{"formula": "Sn2GeSiO8", "sg": "Pm", "case": "+1.5% biaxial strain in the (001) plane, other dimensions held", "xc": "revTPSS", "electron effective mass [m_0]": 0.21}